When the reaction Ru(dmpd)2 → Ru(dmpd)* + dmpd* (Ru(dmpd)2 = bis(2,4-dimethylpentadienyl)ruthenium) at a full inhibitor layer of aniline (bound by aniline → C6H6N* + ½ H2; 5.4 per nm²) on bare Cu(111) surface (1.48 nm² periodic slab, gas held at 10 Pa) is calculated with transition-state theory on rev-vdW-DF2//r2SCAN+rVV10 (remark: not checked against measurements; a surface atom is drawn up, over an unknown barrier; from a constrained structure, not a true saddle; with estimated vibrations), the Arrhenius activation energy of the reaction from the adsorbed state (250 °C) is 3.23 eV, the log10 of the rate constant of the reaction from the adsorbed state in s⁻¹ (250 °C) is -16.7 and the log10 of the reaction probability per collision (250 °C) is -32.4.
We ran transition-state theory on HSE06-D3(BJ)//r2SCAN+rVV10 on the reaction O-H* + HfI4 → O-HfI3* + HI at a full inhibitor layer of (dimethylamino)trimethylsilane (bound by SiMe3(NMe2) + H* → SiC3H9* + C2H7N; 2.5 per nm²) on non-crystalline HfO2 with 6.7 surface OH groups per square nanometer (1.19 nm² periodic slab, gas held at 10 Pa) (remark: not checked against measurements; one patch of a glass that a learned potential made; with estimated vibrations) and found that its Arrhenius activation energy of the reaction from the adsorbed state (250 °C) is 1.43 eV, its log10 of the reverse rate constant in s⁻¹ (250 °C) is 0.2, its Arrhenius activation energy of desorption of the gaseous product (250 °C) is 0.44 eV, its log10 of the rate constant of desorption of the gaseous product in s⁻¹ (250 °C) is 11.3 and its log10 of the reaction probability per collision (250 °C) is -3.8.
When the reaction O-H* + RuCp2 → O-Ru(C5H5)* + CpH (RuCp2 = bis(cyclopentadienyl)ruthenium) on a-Si2N2O with NH2, OH and NH surface densities of 1.7, 3.4 and 3.4 nm⁻² (1.18 nm² periodic slab, gas held at 10 Pa) is calculated with transition-state theory on r2SCAN+rVV10 (remark: this method missed its lab check on sticking probabilities; its edge-sharing tetrahedra may be unusually reactive; one patch of a glass that a learned potential made; the slab has a lower form), the Arrhenius activation energy of the reaction from the adsorbed state (250 °C) is 2.18 eV, the log10 of the prefactor of the reaction from the adsorbed state in s⁻¹ (250 °C) is 12.4, the log10 of the rate constant of the reaction from the adsorbed state in s⁻¹ (250 °C) is -8.6, the log10 of the reverse rate constant in s⁻¹ (250 °C) is 5.9 and the log10 of the forward rate per site in s⁻¹, ignoring the reverse reaction (250 °C) is -14.2.
When the reaction F* + MoCl5 → Cl* + MoFCl4 on amorphous Al2O3 with 7.2 F per nm² (1.11 nm² cell, gas at 10 Pa) is calculated with transition-state theory on HSE06-D3(BJ)//r2SCAN+rVV10 (remark: r2SCAN+rVV10 missed its lab check on sticking probabilities; includes a rearrangement of the surface; one patch of a glass that a learned potential made; other bonds change too; the adsorbed molecule has a nearly broken bond; the slab has a lower form; with estimated vibrations), the Arrhenius activation energy of the reaction from the adsorbed state (250 °C) is 0.26 eV, the log10 of the rate constant of the reaction from the adsorbed state in s⁻¹ (250 °C) is 9.5 and the log10 of the forward rate per site in s⁻¹, ignoring the reverse reaction (250 °C) is 4.1.
When the reaction Ge-H* + Ru(EtCp)2 → Ge-Ru(EtCp)* + EtCpH (Ru(EtCp)2 = bis(ethylcyclopentadienyl)ruthenium) at a full inhibitor layer of (dimethylamino)trimethylsilane (bound by SiMe3(NMe2) + H* → SiC3H9* + C2H7N; 3.3 per nm²) on Si0.5Ge0.5(100) terminated with OH on the Si atom and H on the Ge atom of every dimer, on alternate sides of the row (1.22 nm² periodic slab, gas held at 10 Pa) is calculated with transition-state theory on optB88-vdW//r2SCAN+rVV10 (remark: not checked against measurements; a structure isn't fully relaxed; from a constrained structure, not a true saddle; one random arrangement of the alloy; with estimated vibrations), the Arrhenius activation energy of the reaction from the adsorbed state (250 °C) is 6.55 eV, the log10 of the rate constant of the reaction from the adsorbed state in s⁻¹ (250 °C) is -49.6 and the log10 of the reaction probability per collision (250 °C) is -61.6.
We ran transition-state theory on r2SCAN+rVV10 on the reaction HfCp2Cl2 → C10H9Cl2Hf* + H* (by C-H scission; HfCp2Cl2 = dichlorobis(cyclopentadienyl)hafnium) at a full inhibitor layer of butanethiol (bound by BuSH → C4H9S* + ½ H2; 6.1 per nm²), less one molecule per cell, on bare W(110) surface (1.48 nm² periodic slab, gas held at 10 Pa) (remark: not checked against measurements; the inhibitors move aside, over an unknown barrier; the reference layer relaxed to a lower form; with estimated vibrations) and found that its Arrhenius activation energy of the reaction from the adsorbed state (250 °C) is 2.36 eV, its log10 of the prefactor of the reaction from the adsorbed state in s⁻¹ (250 °C) is 12.0, its log10 of the rate constant of the reaction from the adsorbed state in s⁻¹ (250 °C) is -10.7, its log10 of the reverse rate constant in s⁻¹ (250 °C) is 3.7 and its log10 of the reaction probability per collision (250 °C) is -23.4.
When the reaction RuO4 → RuO3* + O* at a full inhibitor layer of butanethiol (bound by BuSH → C4H9S* + ½ H2; 5.7 per nm²) on bare Ru(0001) surface (1.57 nm² periodic slab, gas held at 10 Pa) is calculated with transition-state theory on r2SCAN+rVV10 (remark: not checked against measurements; each molecule is taken to wait as the bound ion; from a constrained structure, not a true saddle; the adsorbed precursor is ionized, so this holds only at about one per cell; the inhibitors move aside, over an unknown barrier; the rate leaves out the wait in a deeper state, so may be far too fast; the top may be a constrained point on the way into the layer; with estimated vibrations), the Arrhenius activation energy of the reaction from the adsorbed state (250 °C) is 1.43 eV.
We ran transition-state theory on r2SCAN+rVV10 on the reaction N-H* + Mn(EtCp)2 → N-Mn(EtCp)* + EtCpH (Mn(EtCp)2 = bis(ethylcyclopentadienyl)manganese) on amorphous Si3N4 with 4.3×10¹⁴ cm⁻² NH2 and 4.3×10¹⁴ cm⁻² NH (1.16 nm² periodic slab, gas held at 10 Pa) (remark: this method missed its lab check on sticking probabilities; crowded by its periodic images; includes a change of spin, on which the methods differ by about 1 eV; its edge-sharing tetrahedra may be unusually reactive; one patch of a glass that a learned potential made; the slab has a lower form) and found that its Arrhenius activation energy of the reaction from the adsorbed state (250 °C) is 0.73 eV.